DFT results

r2SCAN+rVV10 gives Sc3Ru2Ni (P4/mmm) a V/N of 15.9 Å^3/atom.